AlMe2F adsorbed on bare Cu(111), adsorbed as the whole molecule, 1.14 per square nanometre by rev-vdW-DF2 (remark: the same calculation in r2SCAN+rVV10 missed its lab check; counts from the monomer, though the vapour can be largely dimers) => adsorption energy (negative if bound) -0.75 eV
clean Ir(111) surface, C atom (bonded to N and 2 C, and to Ir of the surface; one of 2 alike) of intact adsorbed benzotriazole, adsorbed at a surface density of 0.98 × 10¹⁴ per cm² by RPBE ΔSCF on r2SCAN+rVV10 geometries (remark: its lab check passed, but had no case like this) => C 1s core-electron binding energy (CEBE) from E_F on a scale anchored to one measured line 285.29 eV